DFT results

## BrPPbSr [R3m, No. 160], +1.5% axial strain in the [1-100] direction
HSE results
theoretical bandgap: 1.9 eV

## CdCoRuV [P4mm, No. 99]
HSE results
theoretical bandgap: 0.0 eV

## F6K2LaNa [I4/m, No. 87]
MS2 results
theoretical bandgap: 6.6 eV

## Al2C2CrTa3 [P3m1, No. 156], biaxial ε∥ = +3%, (0001) plane
GGA-PBEsol results
theoretical bandgap: 0.0 eV